Calculated properties

SevenNet-0 (machine-learned potential) run on LaBC (space group #107) finished: energy of mixing from LaC2 and LaB2 in the I4/mmm structure = -21.75 meV/atom